Simulation summary

an interstitially incorporated O₂ molecule in amorphous gallium-zinc oxide (Ga:Zn molar ratio of 1:2) (charge -2, as a peroxide ion, with O bonded to Zn at 1.99 Å, Zn at 2.01 Å, Zn at 2.37 Å, and O bonded to Ga at 2.03 Å, Zn at 2.11 Å) was studied in r²SCAN (remark: a learned potential made the glass), where its O–O bond length equals 1.487 Å, its harmonic frequency of the defect's highest localized mode with the host clamped equals 838 1/cm and its avg. Bader charge per atom of that O equals -0.72 e.